First-principles data

With MACE-MPA-0 (machine-learned potential), we obtain for trigonal scandium hafnium tin nitride Sc3HfSn2N2 in P3m1 a frequency of the lowest Γ-point optical mode (negative values denote imaginary frequencies) of 60.28 1/cm.